First-principles data

Compound	Symmetry	Functional	Density [g/cm³]	Energy above competing phases [meV/atom]	Cohesive energy [eV/atom]
LiMg₃InTeSe₄	P1, #1	r²SCAN+rVV10	3.88	45	3.50